Computed values

m-HfO2(-111) with surface hydroxyls present as bridging OH (2.3 nm⁻²) and terminal OH (2.3 nm⁻²), HfCl4 adsorbed on a full inhibitor layer of aniline (bound by aniline + OH* → C6H6N* + H2O; 4.6 per nm²), less one molecule per cell,, supercell area of 1.31 nm²
functional: r2SCAN+rVV10
remark: not checked against measurements
adsorption energy of the intact molecule, negative when bound: -0.68 eV

bare TiN(100), Mo(CO)6 adsorbed on a full inhibitor layer of 1,2,4-triazole (bound by triazole → C2H2N3* + ½ H2; 5.6 per nm²), less one molecule per cell,, 1.78 nm² cell
functional: r2SCAN+rVV10
remark: not checked against measurements
adsorption energy of the intact molecule, negative when bound: -0.95 eV

a-SiO2 slab with 4.1 surface OH per nm², bis(cyclopentadienyl)dihydridomolybdenum adsorbed on a full inhibitor layer of acetic acid (bound by AcOH + OH* → C2H3O2* + H2O; 3.4 per nm²), supercell area of 1.45 nm²
functional: optB88-vdW//r2SCAN+rVV10
remark: not checked against measurements; one patch of a glass that a learned potential made; the slab has a lower form
adsorption energy of the intact molecule, negative when bound: -0.95 eV

bare W(110), HfCl4 adsorbed on a full inhibitor layer of CF3C2H4SH (bound by CF3C2H4SH → C3H4SF3* + ½ H2; 6.1 per nm²), 1.48 nm² cell
functional: rev-vdW-DF2//r2SCAN+rVV10
remark: not checked against measurements
adsorption energy of the intact molecule, negative when bound: -0.26 eV

bare copper(100), tricarbonyl(trimethylenemethane)ruthenium adsorbed on a full inhibitor layer of aniline (bound by aniline → C6H6N* + ½ H2; 3.9 per nm²), less one molecule per cell,, supercell area of 1.01 nm²
functional: r2SCAN+rVV10
remark: not checked against measurements
adsorption energy of the intact molecule, negative when bound: -0.66 eV

bare Ru(0001), tricarbonyl(trimethylenemethane)ruthenium adsorbed on a full inhibitor layer of 1,2-ethanedithiol (bound by ethanedithiol → C2H5S2* + ½ H2; 3.2 per nm²), 1.57 nm² cell
functional: optB88-vdW//r2SCAN+rVV10
remark: not checked against measurements
adsorption energy of the intact molecule, negative when bound: -0.52 eV